Simulation summary

- α-cristobalite SiO2(101) with 4.9 ≡Si-OH per nm² (one OH per surface Si bearing it), etch step (*O)3Si(CH3) + O(g) → (*O)3Si(CH2•) + OH(g) (O• taking H), 1.63 nm² surface cell: rev-vdW-DF2//r²SCAN+rVV10 (remark: r2SCAN+rVV10 missed its lab check on barriers; its electronic state is in doubt; semilocal DFT tends to lower or remove radicals' barriers) reverse reaction barrier with the products still adsorbed 0.35 eV, overall barrier height with desorption, max(Ej − Ei) for state j after state i 0.57 eV
- silicon [Fd-3m, no. 227], recoiling Si atom, 144-atom simulation box at 0 K, one trajectory at recoil energy 14.3 eV, 4 bonded Si neighbours, knock-on along [0.77 -1 0.16] at 43° to the direction towards one of them, Si atom 3.8 Å forward along the recoil axis and 0.7 Å off it: r²SCAN molecular dynamics (remark: from the last frame, without relaxing) number of surviving Si vacancies 1, number of displaced atoms remaining (interstitial, off-site or antisite) 1, number of atoms relocated to another lattice site of their own species 1, final PKA distance d_final from its starting site 4.7 Å
- copper [Fm-3m, no. 225], jump of one solute Hf atom into a neighboring Cu vacancy, hop length 2.53 Å, hop vector (0, 0.5, 0.5) in units of the lattice vectors a, b, c: PBEsol + a wind-force scattering model (remark: the same calculation in r2SCAN missed its lab check; may depend on the cell's size) wind effective valence times resistivity, K, with the current parallel to the atomic jump (negative sign for a wind force along the electron flow) -205 micro-ohm cm
- 1T-PtSe2 monolayer, free-standing, with adjacent upper-face and lower-face Se vacancies at minimum separation and one Mn atom, at the energy maximum along the penetration reaction coordinate: r²SCAN+rVV10 normal distance to the central plane of the 2D layer 0.23 Å, net Bader charge of Mn 1.11 e, Hirshfeld-partitioned spin magnetization on Mn 3.95 μ_B, total magnetic moment 3 μ_B, shortest Mn–Se distance d_min 2.39 Å, shortest Mn–Pt distance d_min 2.48 Å
- EtOH adsorbed on β-Si3N4(0001) with 6.0 F and 6.0 NH per nm², coverage 0.67 per nm², intact: r²SCAN+rVV10 net Bader charge of the adsorbate 0.03 e, adsorbate-induced shift of the vacuum level -0.39 eV
- ruthenium [P6_3/mmc, no. 194], cobalt diffusion by exchange with a vacancy, on the Ru sublattice, in a pair with one Ru vacancy: PBEsol on r²SCAN geometries (remark: not checked against measurements) migration barrier in all three dimensions 2.13 eV, peak energy of the highest impurity–vacancy exchange step, measured from the most strongly bound impurity–vacancy pair 1.92 eV, solute–vacancy binding energy (positive = attractive) 0.11 eV
- amorphous Al2O3 with 7.2×10¹⁴ OH/cm², reaction O-H* + MoCl5 → O-MoCl4* + HCl at a full inhibitor layer of HCOOH (bound by HCOOH + OH* → CHO2* + H2O; 4.5 per nm²), 1.11 nm² supercell: optB88-vdW//r²SCAN+rVV10 (remark: not checked against measurements; an unconfirmed saddle; one patch of a glass that a learned potential made; other bonds change too; the slab has a lower form) energy of the transition state with respect to the separated reactants 0.77 eV, energy barrier with respect to the adsorbed state 2.24 eV, transition-state destabilization by the inhibitor (positive if raised), inhibited minus uninhibited surface at their respective best sites 2.00 eV
- HfO2:Sr (Pca2₁, 6.25% cation-site substitution, 3.12% of O sites vacant for charge balance), (001) epitaxial film, -2% biaxial strain, alloy modeled by one Hf30Sr2O62 SQS: r²SCAN+rVV10 crystal volume per cation-sublattice site 32.73 Å3, average polar anion displacement relative to the fluorite structure 0.295 Å, in-plane film stress, averaged over the two in-plane directions (tensile > 0) -9.1 GPa